Formula	Functional	Remark	Result
LiNbO3 (11−20)–Sr (111) interface	r²SCAN+rVV10 with HSE06 band edges	-	n-type Schottky barrier height 0.40 eV
C2/c CaAl4O7(100) on C2/c CaGa4O7(100)	r²SCAN+rVV10 with HSE06 band edges	-	VBO (CaAl4O7 relative to CaGa4O7) -0.22 eV; CBO (CaAl4O7 relative to CaGa4O7) 1.18 eV
interface of GaSb with InGaAs (In content 75%), strained to GaSb (001)	HSE06 + spin-orbit coupling	-	CBO (In0.75Ga0.25As relative to GaSb) -0.875 eV; VBO (GaSb relative to In0.75Ga0.25As) 0.479 eV; calculated E_g(GaSb) 0.589 eV; calculated E_g(In0.75Ga0.25As) 0.194 eV
ZrW2/Si (111) Schottky junction	r²SCAN with HSE06 band edges	this method failed its lab check	n-type Schottky barrier height 0.31 eV; p-type Schottky barrier height 0.81 eV
largely disordered CrZr/amorphous Al2O3 interface, with 7 interfacial O atoms per nm²	r2SCAN	a learned potential made the glass	vacuum work function of the separated metal slab 3.605 eV
Ti2AlN/6H-SiC (0001) Schottky junction	r²SCAN with HSE06 band edges	this method failed its lab check	n-type Schottky barrier height 0.40 eV; p-type Schottky barrier height 2.51 eV
LaH2 (110)/AlInAs2 (112) [zincblende (110)] interface	r²SCAN+rVV10 with HSE06 band edges	this method failed a lab check: a barrier's change between two metals on one substrate	n-type Schottky barrier height 0.11 eV; p-type Schottky barrier height 1.29 eV
interface of In0.125Al0.875As0.875P0.125 with InP, strained to InP (001)	HSE06 + spin-orbit coupling	-	CBO (InP relative to In0.125Al0.875As0.875P0.125) -0.344 eV; VBO (In0.125Al0.875As0.875P0.125 relative to InP) 0.107 eV; calculated E_g(In0.125Al0.875As0.875P0.125) 1.620 eV; calculated E_g(InP) 1.384 eV